DFT results

Within DFT-PBEsol, Fe3RuCu2Al6 (I4mm) is found to have an average DOS within approximately ±0.4 eV of the Fermi level of 0.776 states/eV per atom, a spin polarization near the Fermi level of -4.84 %, an arithmetic mean of the Voigt and Reuss shear moduli of 96.09 GPa, a Hill-averaged Young's modulus of 243.0 GPa, a highest phonon frequency at q = 0 for the cell used in the calculation of 380.1 cm^-1 and a maximum atom-resolved spin moment of 0.116 μ_B.